We ran LAK on r2SCAN geometries on an In atom (bonded to 5 O at 2.01 to 2.23 Å) in amorphous In-Ga oxide (In:Ga = 3:1) (defect-free, quenched sample 4) (remark: such values missed their lab check, which had only other elements; a learned potential made the glass) and found that its QCC C_Q for In-115 is -286 MHz.

When an In atom (bonded to 5 O; 3.69 Å from the defect) at interstitial H (charge +1; as a hydroxyl; nearest metals In at 2.6 Å, In at 2.6 Å, In at 3.0 Å, In at 3.1 Å and In at 3.2 Å) in amorphous multicomponent oxide with In, Ga and Zn cations in a mole ratio of 10:1:1 is calculated with LAK on r2SCAN geometries (remark: such values missed their lab check, which had only other elements; a learned potential made the glass; includes a lasting rearrangement of the glass), the QCC C_Q for In-115 is 298 MHz.